First-principles data

(110)-oriented Na₃Pb₂ surface (C2/m, no. 12), 15.2 Å thick film; LDA; average nearest-neighbor distance: 3.197 Å; vertical distance between the film's topmost and bottommost nuclei: 13.86 Å; minimum nearest-neighbour distance: 3.131 Å
(010)-oriented ordered CoAs₀.₅Sb₀.₅ surface (Cm, no. 8), 16.4 Å thick film; GGA-PBEsol; average nearest-neighbor distance: 2.333 Å; vertical distance between the film's topmost and bottommost nuclei: 14.97 Å; minimum nearest-neighbour distance: 2.192 Å
Tl₂O (thallium(I) oxide) (R3̄m, no. 166), 2D slab, 1 layer thick; r²SCAN+D3(BJ); average nearest-neighbor distance: 2.534 Å; z_max − z_min of the atomic positions: 3.055 Å; a-axis length: 3.501 Å
(112̄0)-oriented ordered AlP₀.₅As₀.₅ surface (R3m, no. 160), 5.9 Å thick film; GGA-PBEsol; average nearest-neighbor distance: 2.380 Å; vertical distance between the film's topmost and bottommost nuclei: 4.513 Å; minimum nearest-neighbour distance: 2.322 Å
(101̄0)-oriented hexagonal cadmium sulfide surface, 14.6 Å thick film; GGA-PBE; average nearest-neighbor distance: 2.518 Å; vertical distance between the film's topmost and bottommost nuclei: 12.49 Å; minimum nearest-neighbour distance: 2.431 Å
(101̄0)-oriented PdAuSn₂ surface (P3̄m1, no. 164), 11.0 Å thick film; GGA-PBE; average nearest-neighbor distance: 2.764 Å; vertical distance between the film's topmost and bottommost nuclei: 9.515 Å; minimum nearest-neighbour distance: 2.730 Å
(112̄0)-oriented MnAsO₃ surface (R3m, no. 160), 5.5 Å thick film; GGA-PBEsol; average nearest-neighbor distance: 1.827 Å; vertical distance between the film's topmost and bottommost nuclei: 5.126 Å; minimum nearest-neighbour distance: 1.789 Å
(110)-oriented B1 titanium carbide surface, 15.3 Å thick film; GGA-PBE; average nearest-neighbor distance: 2.126 Å; vertical distance between the film's topmost and bottommost nuclei: 13.78 Å; minimum nearest-neighbour distance: 2.033 Å
ordered MoS₀.₅Se₁.₅ (Pmn2₁, no. 31), 2D slab, 2-layer; r²SCAN+D3(BJ); average nearest-neighbor distance: 2.464 Å; z_max − z_min of the atomic positions: 9.843 Å; mean interlayer distance: 6.475 Å
TiSiO₄ (titanium orthosilicate) (Cmmm, no. 65), (100) surface, 9.4 Å thick film; GGA-PBEsol; average nearest-neighbor distance: 1.785 Å; vertical distance between the film's topmost and bottommost nuclei: 8.728 Å; minimum nearest-neighbour distance: 1.698 Å
(010)-oriented columbite titanium dioxide surface, 8.2 Å thick film; GGA-PBEsol; average nearest-neighbor distance: 1.838 Å; vertical distance between the film's topmost and bottommost nuclei: 7.047 Å; minimum nearest-neighbour distance: 1.800 Å
(112̄0)-oriented WC-type vanadium nitride surface, 8.1 Å thick film; GGA-PBEsol; average nearest-neighbor distance: 1.976 Å; vertical distance between the film's topmost and bottommost nuclei: 6.573 Å; minimum nearest-neighbour distance: 1.886 Å
(001)-oriented Li₉Bi₂Sb surface (Immm, no. 71), 14.0 Å thick film; r²SCAN; average nearest-neighbor distance: 2.769 Å; vertical distance between the film's topmost and bottommost nuclei: 11.92 Å; minimum nearest-neighbour distance: 2.677 Å
(010)-oriented ordered BiSbSe₁.₅Te₁.₅ surface (Cm, no. 8), 6.3 Å thick film; GGA-PBE; average nearest-neighbor distance: 2.732 Å; vertical distance between the film's topmost and bottommost nuclei: 4.734 Å; minimum nearest-neighbour distance: 2.499 Å
(101̄0)-oriented NiAu surface (R3̄m, no. 166), 6.5 Å thick film; GGA-PBE; average nearest-neighbor distance: 2.558 Å; vertical distance between the film's topmost and bottommost nuclei: 5.418 Å; minimum nearest-neighbour distance: 2.424 Å
(100)-oriented ThCoSi₃ surface (I4mm, no. 107), 8.3 Å thick film; r²SCAN; average nearest-neighbor distance: 2.398 Å; vertical distance between the film's topmost and bottommost nuclei: 6.410 Å; minimum nearest-neighbour distance: 2.166 Å
SnO (tin monoxide) (Pmn2₁, no. 31), 2D slab, 1 layer thick; rev-vdW-DF2; average nearest-neighbor distance: 2.144 Å; z_max − z_min of the atomic positions: 2.686 Å; a-axis length: 3.385 Å; b lattice parameter: 3.846 Å
(010)-oriented ordered NiSi₀.₅Ge₀.₅ surface (Pmc2₁, no. 26), 16.9 Å thick film; GGA-PBEsol; average nearest-neighbor distance: 2.286 Å; vertical distance between the film's topmost and bottommost nuclei: 15.50 Å; minimum nearest-neighbour distance: 2.215 Å
(100)-oriented ordered Hf₀.₅Zr₀.₅O₂ surface (Pmmn, no. 59), 7.1 Å thick film; GGA-PBEsol; average nearest-neighbor distance: 2.006 Å; vertical distance between the film's topmost and bottommost nuclei: 5.709 Å; minimum nearest-neighbour distance: 1.979 Å
HgZnO2 (P3m1), (11-20) surface, 5.1 Å film; GGA-PBE; average nearest-neighbor distance: 1.921 Å; vertical distance between the film's topmost and bottommost nuclei: 3.759 Å; minimum nearest-neighbour distance: 1.832 Å
Ge₅SiP₆ (Cm, no. 8), 2D slab, 2-layer; PBE+D3(BJ); average nearest-neighbor distance: 2.338 Å; z_max − z_min of the atomic positions: 11.02 Å; mean interlayer distance: 6.171 Å
(100)-oriented Co₂Al₅ surface (C2/m, no. 12), 11.1 Å thick film; LDA; average nearest-neighbor distance: 2.412 Å; vertical distance between the film's topmost and bottommost nuclei: 10.23 Å; minimum nearest-neighbour distance: 2.391 Å
B2 AlPd (Pm-3m), (110) surface, 10.8 Å film; GGA-PBEsol; average nearest-neighbor distance: 2.580 Å; vertical distance between the film's topmost and bottommost nuclei: 8.672 Å; minimum nearest-neighbour distance: 2.533 Å
(010)-oriented IrPtSi₂ surface (Pmc2₁, no. 26), 18.1 Å thick film; GGA-PBEsol; average nearest-neighbor distance: 2.390 Å; vertical distance between the film's topmost and bottommost nuclei: 16.82 Å; minimum nearest-neighbour distance: 2.336 Å